Crystal  Space group  Functional  Result
C11H12ClF3N2O2RuS  P-1  r²SCAN+rVV10  Cl 3p PDOS per atom integrated over occupied states 5.5; barycentre of the filled part of the Cl 3p band referenced to the valence band edge Ev -1.77 eV; F 2p PDOS per atom integrated over occupied states 5.0; barycentre of the filled part of the F 2p band referenced to the valence band edge Ev -6.95 eV
SrHgPaCl6  P-31c  r²SCAN+rVV10  Hg 5d PDOS per atom integrated over occupied states 10; barycentre of the filled part of the Hg 5d band referenced to the valence band edge Ev -4.77 eV; Pa 6d PDOS per atom integrated over occupied states 2.1; Pa 5f PDOS per atom integrated over occupied states 1.8; barycentre of the filled part of the Pa 5f band referenced to the valence band edge Ev -1.60 eV; Cl 3p PDOS per atom integrated over occupied states 5.4
Eu5V3O7S6  Pmmn  DFT (r2SCAN)  Eu 5d PDOS per atom integrated over occupied states 1.2; DOS-weighted average of E − EF over occupied Eu 5d states -3.54 eV; Eu 4f PDOS per atom integrated over occupied states 6.4; DOS-weighted average of E − EF over occupied Eu 4f states -0.92 eV; V 3d PDOS per atom integrated over occupied states 3.2; DOS-weighted average of E − EF over occupied V 3d states -3.02 eV
NdEr3S6  P21/m  DFT (r2SCAN)  Nd 5d PDOS per atom integrated over occupied states 1.8; Er 5d PDOS per atom integrated over occupied states 1.8; S 3p PDOS per atom integrated over occupied states 4.7; barycentre of the filled part of the S 3p band referenced to the valence band edge Ev -2.22 eV
NaYSi2O6  C2/c  DFT (r2SCAN)  Y 4d PDOS per atom integrated over occupied states 1.1; barycentre of the filled part of the Y 4d band referenced to the valence band edge Ev -2.61 eV; Si 3p PDOS per atom integrated over occupied states 0.9; barycentre of the filled part of the Si 3p band referenced to the valence band edge Ev -4.03 eV; O 2p PDOS per atom integrated over occupied states 5.1; barycentre of the filled part of the O 2p band referenced to the valence band edge Ev -2.24 eV
Sr3Ag4Al4  I-43m  DFT (r2SCAN)  Ag 4d PDOS per atom integrated over occupied states 9.8; DOS-weighted average of E − EF over occupied Ag 4d states -5.54 eV; Al 3p PDOS per atom integrated over occupied states 2.8; DOS-weighted average of E − EF over occupied Al 3p states -2.69 eV
TlBa2LaCu2O7  Pmm2  r²SCAN+U  O 2p PDOS per atom integrated over occupied states 5.1; barycentre of the filled part of the O 2p band referenced to the valence band edge Ev -1.84 eV
LaPt3Cu2  P6/mmm  DFT (r2SCAN)  Cu 3d PDOS per atom integrated over occupied states 9.7; DOS-weighted average of E − EF over occupied Cu 3d states -2.89 eV
V6RhSn  Pm-3  DFT (r2SCAN)  Sn 5p PDOS per atom integrated over occupied states 3.2; DOS-weighted average of E − EF over occupied Sn 5p states -3.86 eV
In(O2)F4  C2/m  r²SCAN+rVV10  In 5s PDOS per atom integrated over occupied states 0.4; barycentre of the filled part of the In 5s band referenced to the valence band edge Ev -4.50 eV; In 5p PDOS per atom integrated over occupied states 0.5; barycentre of the filled part of the In 5p band referenced to the valence band edge Ev -2.99 eV; O 2p PDOS per atom integrated over occupied states 3.4; barycentre of the filled part of the O 2p band referenced to the valence band edge Ev -6.74 eV
Ti2MoNi  Fm-3m  DFT (r2SCAN)  Ti 3d PDOS per atom integrated over occupied states 2.8; DOS-weighted average of E − EF over occupied Ti 3d states -1.94 eV; Mo 4d PDOS per atom integrated over occupied states 5.7; DOS-weighted average of E − EF over occupied Mo 4d states -1.83 eV; Ni 3d PDOS per atom integrated over occupied states 8.8; DOS-weighted average of E − EF over occupied Ni 3d states -2.45 eV
YAg2Al2  I4/mmm  DFT (r2SCAN)  Y 4d PDOS per atom integrated over occupied states 2.0; DOS-weighted average of E − EF over occupied Y 4d states -1.80 eV; Ag 4d PDOS per atom integrated over occupied states 9.7; DOS-weighted average of E − EF over occupied Ag 4d states -5.48 eV; Al 3p PDOS per atom integrated over occupied states 2.6; DOS-weighted average of E − EF over occupied Al 3p states -2.58 eV